Calculated properties

Crystal, Space group, Method, Result
monoclinic TlCrP₂S₇, C2, r2SCAN, V_zz(P) 3.19 ×10²¹ V/m²; η_Q(P) 0.24
ScMgPt2, Fm-3m, r2SCAN, ω_p 7.65 eV; root mean square (RMS) electron velocity on the Fermi surface 9.02 ×10⁵ m/s; ρλ 7.89 ×10⁻¹⁶ Ω m²